First-principles data

Crystal  System  Method  Remark  Result
hydroxylated (1̄11) surface of monoclinic HfO₂ with 2.3 terminal and 2.3 bridging OH groups per nm²  surface O atom (bonded to 2 H and Hf; donating an H bond to Cl; 0.2 Å above the adsorbate-free surface's top heavy atom) beside intact adsorbed BCl3, coverage 0.76 per nm²  r²SCAN ΔSCF on r²SCAN+rVV10 geometries  its lab check passed, but had no case like this; a bond of the surface opens  BE(O 1s) relative to E_vac of the surface prior to adsorption (single-line experimental calibration) 539.38 eV; E_B(O 1s) − E_B(substrate O 1s) 4.18 eV; O 1s core-level shift excluding final-state screening, relative to the same line of the substrate 2.16 eV; final-state component of the O 1s CLS (referenced to the substrate line) 2.02 eV
α-cristobalite SiO₂(101) surface with 4.9 single silanol groups per nm²  surface O atom (bonded to H and Si, and to Al of the adsorbate; 0.3 Å below the adsorbate-free surface's top heavy atom) beside intact adsorbed AlH3(NEtMe2), coverage 0.61 per nm²  HSE06 ΔSCF on r²SCAN+rVV10 geometries  its lab check passed, but had no case like this  BE(O 1s) relative to E_vac of the surface prior to adsorption (single-line experimental calibration) 538.88 eV; E_B(O 1s) − E_B(substrate O 1s) 0.93 eV
hydroxylated α-Al2O3(0001), with 15.3 bridging OH per nm²  surface O atom (bonded to 2 Al, and to Si of the adsorbate; accepting an H bond from O; 0.1 Å above the adsorbate-free surface's top heavy atom) beside the adsorbed product of the step O-H* + SiH(NMe2)3 → O-SiH(NMe2)2* + HNMe2, coverage 0.73 per nm²  r²SCAN ΔSCF on r²SCAN+rVV10 geometries  its lab check passed, but had no case like this; the product may have lower forms  BE(O 1s) relative to E_vac of the surface prior to adsorption (single-line experimental calibration) 535.11 eV; E_B(O 1s) − E_B(substrate O 1s) 0.87 eV; O 1s core-level shift excluding final-state screening, relative to the same line of the substrate 0.66 eV; final-state component of the O 1s CLS (referenced to the substrate line) 0.21 eV